Computed values

compound; space group; system; theory; remark; a-axis electron mean free path at 295 K, ρλ/ρph [nm]; λb at 295 K, electron mean free path from (ρλ)_b/ρph,b [nm]; EMFP at 295 K, ∥ c (ρλ product / phonon-limited resistivity) [nm]; current-weighted electron mean free path along the a axis at 295 K [nm]; current-weighted electron mean free path along the b axis at 295 K [nm]; current-weighted average electronic mean free path in the c direction at 295 K [nm]
HfAu3; No. 59; with lattice parameters ordered a < b; RPBE + Boltzmann transport; the same calculation in r2SCAN missed its lab check; 6.86; 6.15; 6.07; 7.24; 6.85; 6.46